Task: estimate the DFT-r2SCAN result for rhombohedral Ti3VTe8 in R-3m, No. 166.
Answer: density of electronic states g(E) within roughly 0.4 eV on either side of the Fermi level 0.482 states/eV per atom, degree of spin polarisation around E_F 36.34 % and maximum atom-resolved spin moment 1.794 μ_B

Task: estimate the DFT-PBEsol result for V_Bi^0 in hexagonal Ca5Bi3O12 in P-62m, No. 189 (periodic cell with 40 atoms) (remark: doubtful: the cell isn't fully relaxed).
Answer: density of electronic states g(E) within roughly 0.4 eV on either side of the Fermi level 0.305 states/eV per atom

Task: estimate the DFT-PBEsol result for Pt_Si in cubic Ni3Si in Pm-3m, No. 221 (substitution level 1/8).
Answer: density of electronic states g(E) within roughly 0.4 eV on either side of the Fermi level 0.929 states/eV per atom

Q: What does DFT-HSE06 give for tetragonal MoCoNi2Si5 in I-4m2, No. 119?
A: The density of electronic states g(E) within roughly 0.4 eV on either side of the Fermi level is 0.276 states/eV per atom.

Q: What does LAK give for tetragonal Ta3W2 in I4/mmm, No. 139?
A: The density of electronic states g(E) within roughly 0.4 eV on either side of the Fermi level is 0.883 states/eV per atom.

Task: estimate the DFT-r2SCAN result for Sn_V in cubic V4AlSe8 in F-43m, No. 216 (substitution level 1/8) (remark: doubtful: the cells may be in different spin or electronic states, so their differences needn't come from the stated change).
Answer: density of electronic states g(E) within roughly 0.4 eV on either side of the Fermi level 0.231 states/eV per atom, degree of spin polarisation around E_F 88.59 %, net spin magnetic moment per cell 13 μ_B and maximum atom-resolved spin moment 1.924 μ_B

Q: What does DFT-HSE06 give for hexagonal Zr5Ge3 in P63/mcm, No. 193?
A: The density of electronic states g(E) within roughly 0.4 eV on either side of the Fermi level is 0.384 states/eV per atom.

Task: estimate the DFT (LDA) result for Na_Al (site 2 of 2) in D022 NbAl3 in I4/mmm, No. 139 (6.67% Na-doped).
Answer: density of electronic states g(E) within roughly 0.4 eV on either side of the Fermi level 0.361 states/eV per atom

Q: What does DFT-r2SCAN give for V_In^0 in monoclinic TiCu9In2 in C2/m, No. 12 (periodic cell with 36 atoms)?
A: The density of electronic states g(E) within roughly 0.4 eV on either side of the Fermi level is 0.501 states/eV per atom.

Q: What does r2SCAN+rVV10 give for orthorhombic Y5Ni2As in Fmmm, No. 69?
A: The density of electronic states g(E) within roughly 0.4 eV on either side of the Fermi level is 0.815 states/eV per atom.

Q: What does r2SCAN+SOC give for tetragonal Au4Cu3 in I4/mmm, No. 139?
A: The density of electronic states g(E) within roughly 0.4 eV on either side of the Fermi level is 0.292 states/eV per atom.

Q: What does DFT-PBEsol give for V_Pd^0 (site 3 of 3) in monoclinic Sc6Pd5In in C2/m, No. 12 (periodic cell with 24 atoms)?
A: The density of electronic states g(E) within roughly 0.4 eV on either side of the Fermi level is 0.769 states/eV per atom.